[CCSD(T)//ωB97X-D3(BJ)] gas-phase electron-impact dissociative ionization MoH2Cl4 + e⁻ → Cl⁺ + MoH2Cl3 + 2e⁻ (remark: not checked against measurements; some of this molecule's thresholds have a large triples correction; the neutral has a lower form): 0 K thermochemical limit for the reaction = 14.84 eV
[optB88-vdW on rev-vdW-DF2 geometries] bare TiN(100), ordered monolayer of the phosphonic acid C4H11O3P (R-PO(OH)2 → RPO3* + H2, R = butyl) (remark: not checked against measurements; a small difference, which magnifies errors): reaction energy per additional molecule as coverage goes from 3.20 to 3.74 nm⁻² (negative if favourable) = -1.0 eV, reaction energy per additional molecule as coverage goes from 3.74 to 4.48 nm⁻² (negative if favourable) = -2.8 eV
[LAK on r2SCAN geometries] amorphous mixed oxide of indium, gallium and zinc in the atomic proportions 4:2:3, O atom (bonded to 2 In, 1 Ga and 1 Zn; 3.20 Å from the defect) at interstitial H (charge -1; as a hydroxyl; nearest metals Zn at 2.3 Å, Zn at 2.5 Å, Zn at 2.7 Å, In at 2.7 Å and In at 2.8 Å) (remark: such values missed their lab check; a learned potential made the glass; it may ionize in a larger cell; metals trap two of the electrons, and in HSE06 such forms are almost never as stable as charge +1): C_Q(¹⁷O) = 2.64 MHz
[RPBE on rescaled r2SCAN geometries] ruthenium monosilicide (Pm-3m), migration of the H interstitial (remark: not checked against measurements): activation barrier for 3D migration neglecting zero-point vibrational energy = 0.16 eV, 3D diffusion barrier with r2SCAN zero-point correction = 0.10 eV
[RPBE + Boltzmann transport] delta-dinickel silicide (remark: the same calculation in r2SCAN missed its lab check): a-axis phonon-limited resistivity at 373 K = 25.4 uOhm cm, b-axis phonon-limited resistivity at 373 K = 24.6 uOhm cm, electrical resistivity due to phonon scattering at 373 K, current along c = 29.2 uOhm cm, directionally averaged electron-phonon resistivity at 373 K = 26.2 uOhm cm
[PBEsol] wurtzite-structure GaN with 16.7% of its cation sites occupied by Gd, stress-free, one quasi-random Ga40Gd8N48 cell, uniform polarization reversal through the layered hexagonal structure (remark: the same calculation in r2SCAN+rVV10 missed its lab check; real films switch at far lower fields): theoretical intrinsic coercivity from the steepest slope of the polarization-reversal path, forward = 29.4 MV/cm, intrinsic coercive field from max. dE/dP along the path, backward switching = 29.1 MV/cm
[LAK on r2SCAN geometries] amorphous Ga-Zn oxide (Ga:Zn = 1:1), H atom (of a hydroxyl; nearest O at 0.977 and 1.91 Å; its O has Ga at 1.85 Å (which has 4 O), Zn at 2.03 Å (4 O), Zn at 2.47 Å (3 O)) at interstitial H (charge -1; as a hydroxyl; nearest metals Ga at 2.5 Å, Ga at 2.5 Å, Zn at 2.5 Å, Zn at 2.6 Å and Zn at 2.8 Å) (remark: such values missed their lab check, which had only other elements; a learned potential made the glass; metals trap two of the electrons, and in HSE06 such forms are almost never as stable as charge +1): ²H quadrupolar coupling constant (C_Q) = 0.247 MHz, quadrupolar asymmetry parameter ηQ = 0.05
[r2SCAN ΔSCF on HSE06 geometries] interface model of orthorhombic Hf0.5Zr0.5O2(100) on a-SiO2, Si atom (bonded to 3 O at 1.64 to 1.73 Å and 1 Hf at 2.83 Å; 1.3 Å from the defect's centre; 0.4 Å into the amorphous SiO2 from the interface) at an O vacancy (charge -1; spin moment 1 μB; 0.3 Å into the orthorhombic Hf0.5Zr0.5O2 from the interface) in a stack (remark: atoms' shifts narrowly missed their lab check; one small model of the interface; the alloy is an ordered stand-in; the mean of any spin-split line; the frozen core made Si's shifts 12% too large in test molecules): Si 2p BE shift (reference: mean peak position inside the amorphous SiO2, defect absent) = -2.49 eV
[rev-vdW-DF2//r2SCAN+rVV10] otherwise clean GaAs(001)-β2(2×4) surface, reaction H* → H(g) (desorption of a radical) at a surface As atom, a neighbouring As bears nothing, the dimer is a top one, 2.55 nm² cell (remark: not checked against measurements): energy cost of desorption = 1.82 eV
[r²SCAN] HfRuGe (P-62m), r2SCAN structure: a-axis ρ₀λ figure of merit in the constant-mean-free-path approximation = 55.4 ×10⁻¹⁶ Ω m², ρλ along the c axis at constant λ = 7.14 ×10⁻¹⁶ Ω m², resistivity-mean free path product ρλ in the constant-λ approximation (from the orientationally averaged conductivity) = 17.0 ×10⁻¹⁶ Ω m²
[HSE06 ΔSCF on r2SCAN+rVV10 geometries] HfO2(-111) (monoclinic, hydroxylated, 2.3 terminal OH nm⁻² + 2.3 bridging OH nm⁻²), O atom (in Cl2HHfO; bonded to H and Hf, and to Hf of the surface) of the adsorbed product of the step O-HfCl3* + H2O → O-HfCl2(OH)* + HCl (earlier: HfCl4 binds at O-H and loses Cl as HCl), coverage 0.76 per nm² (remark: not checked against measurements; the product may have lower forms): ΔBE(O 1s) vs. gas-phase H2O (reference O bonded to 2 H) = -2.99 eV
[r²SCAN] [1-10] symmetric tilt boundary Σ17(223) in Au (fcc) (remark: not checked against measurements): ideal work of separation referenced to relaxed pristine surfaces = 1.62 J/m^2, ideal brittle fracture energy of the perfect lattice on the GB planes = 1.90 J/m^2
[r2SCAN+rVV10//rev-vdW-DF2] the sublimation Nb4Cl16F4(s) → Nb4Cl16F4(g), molecular crystal, space group P-1, 1 formula unit per primitive cell (remark: the same calculation in rev-vdW-DF2 missed its lab check on differences between like compounds): ΔE_sub (static, no vibrations) = 161.8 kJ/mol, heat of sublimation at 298 K = 156.9 kJ/mol
[r2SCAN+rVV10 with HSE06 band edges] orthorhombic Sb2Se3 (Pnma), B on Sb's site, on the 4c site with 6 Se neighbours at a mean 2.95 Å, in the growth that favours it most, with chemical potentials relative to the elements of -0.44 eV for B and -0.67 eV for Sb (remark: a lower state may be missing; not checked against measurements): formation energy at the VBM for charge state -1 = 2.54 eV, formation energy at the VBM for charge state -2 = 3.39 eV
[r2SCAN-D4//ωB97X-D3(BJ)] SiCl3CH2⁺ (rearranged structure) + SiCl3⁻ ion-pair channel of electron collisions with CH2(SiCl3)2 in the gas phase, parent molecule: bis(trichlorosilyl)methane (remark: not checked against measurements): 0 K thermochemical limit for the reaction = 9.62 eV
[HISS] zinc-blende SiGe, point defect Hg_Si, an ordered alloy, net spin 2 μB at charge 0 and 1 μB at charge -1 (remark: the spin is unsure; such values missed their lab check): relaxation energy in charge state 0, from the equilibrium geometry of charge state -1 = 0.13 eV, S (q = 0, from the q = -1 geometry) = 9.6, effective phonon energy at charge 0, 0/-1 configuration coordinate = 13 meV, relaxation energy in charge state -1, from the equilibrium geometry of charge state 0 = 0.16 eV, S (q = -1, from the q = 0 geometry) = 9.9, effective phonon energy at charge -1, 0/-1 configuration coordinate = 16 meV